At the r²SCAN level, a Ga atom (bonded to 4 O; 2.59 Å from the defect) at interstitial H (charge +1; as a hydroxyl; nearest metals Ga at 2.3 Å, Ga at 2.4 Å, Ga at 2.5 Å, Ga at 2.6 Å and Ga at 3.4 Å) in a-Ga-Zn-O (cation ratio Ga:Zn = 5:1) (remark: not checked against measurements; a learned potential made the glass; includes a lasting rearrangement of the glass; without the cell's charged background, about 0.2 eV higher per unit of positive charge; with the core hole its sign may differ) shows an initial-state Ga 1s binding-energy shift (relative to its element's mean in the defect-free film) of 0.02 eV and an initial-state Ga 1s binding-energy shift (relative to the same atom without the defect) of 0.20 eV.